Within MACE-MPA-0 (machine-learned potential), ordered GaP₀.₈As₀.₂ [R3̄m] is found to have a K0 of 86 GPa.

Ga4Al3As3Sb4 [R3m] was studied in MACE-MPA-0 (machine-learned potential), where its K0 equals 54 GPa.

Al₅Cu₂Ni₂Ir [P4mm] was studied in r2SCAN, where its K0 equals 171 GPa.

AuW₄GeC₂ [P6̄m2] was studied in SevenNet-0 (machine-learned potential), where its K0 equals 211 GPa.

SnBa₅ [P4/mmm] was studied in PET-OMat-S (machine-learned potential), where its K0 equals 10 GPa.

Within MACE-MPA-0 (machine-learned potential), Ti₂ScSrBa₂O₉ [P3̄m1] is found to have a K0 of 144 GPa.

Ag6Pd [R-3] was studied in EAM (force field), where its K0 equals 106 GPa.

Within PBEsol, Sc2TaNbN4O2 [Pm] is found to have a K0 of 193 GPa.

HfN [P6₃/mmc] (starting from the NiAs-type structure) was studied in PBEsol, where its K0 equals 265 GPa. Measurements on HfN (rock salt, Fm-3m) find a bulk modulus of 306 GPa (from single-crystal elastic constants).

PtMn7 [P-6m2] was studied in SevenNet-0 (machine-learned potential), where its K0 equals 302 GPa.

ZnHgSSe [R3m] was studied in PET-MAD-S 1.6+D3(BJ) (machine-learned potential), where its K0 equals 59 GPa.

Within PET-OMAD-S (machine-learned potential), HgZn₃Ca₃ [Imm2] is found to have a K0 of 36 GPa.

Within PET-OMat-S (machine-learned potential), Ni₃Ir₃Ge₂Si₂ [Cm] is found to have a K0 of 188 GPa.

Within PET-MAD-S 1.6 (machine-learned potential), Zn₄AgBa₅ [P4/mmm] is found to have a K0 of 26 GPa.

Within PET-MAD-S 1.6 (machine-learned potential), BaGeBr₆ [Fm3̄m] is found to have a K0 of 20 GPa.

Sc₂S₂Se [R3̄m] was studied in rev-vdW-DF2, where its K0 equals 37 GPa.

Within MACE-MPA-0 (machine-learned potential), PdV₄ [Fmmm] (external pressure of 12 GPa) is found to have a K0 of 246 GPa.

Within MACE-MPA-0 (machine-learned potential), InAu₂Gd₂ [P4/mbm] is found to have a K0 of 79 GPa.

PtCs₂Sb₂ [Cmcm] was studied in PBEsol, where its K0 equals 16 GPa.

Within PBEsol, WCo₂Ge₃ [P4̄m2] (at the lattice parameters of Co₂WSi₃) is found to have a K0 of 266 GPa.

Pt₃SrB [P4mm] (at the lattice parameters of CaPt₃B) was studied in r2SCAN, where its K0 equals 202 GPa.

Within PET-MAD-S 1.6+D3(BJ) (machine-learned potential), Hf₃S₅Se [Cm] is found to have a K0 of 34 GPa.

TiNb2MoO6 [R3] was studied in MACE-MPA-0 (machine-learned potential) (remark: doubtful: it relaxed to a cell whose proportions differ from the given one's by over 8%), where its K0 equals 194 GPa.

Ga₁₃C₂ [R3̄m] was studied in PET-OMat-S (machine-learned potential), where its K0 equals 58 GPa.

Nb2V2C3N [R-3m] was studied in HSE06, where its K0 equals 331 GPa.

Within PET-OMat-S (machine-learned potential), Co₂VY₂ [Immm] is found to have a K0 of 89 GPa.

Within EAM (force field), Pd₆CoFe₅ [Immm] is found to have a K0 of 179 GPa.

Within LDA, SnCo₄Sc₅ [P4/mmm] is found to have a K0 of 122 GPa.

TlSr₃ [P4/mmm] (at the lattice parameters of Sr₃Al) was studied in LDA, where its K0 equals 28 GPa.

B5PBi2Sb2 [Imm2] was studied in PET-OMAD-S (machine-learned potential), where its K0 equals 98 GPa.

Within PET-OMat-S (machine-learned potential), NiPtCo₂ [Pmmm] is found to have a K0 of 180 GPa.

Sc₄N₂Se₃ [C2/m] was studied in SevenNet-0 (machine-learned potential), where its K0 equals 70 GPa.